First-principles data

WRh<sub>5</sub>(0 1 0) [Amm2], 8.2 Å thick film; r2SCAN+SOC; vacuum work function: 4.5 eV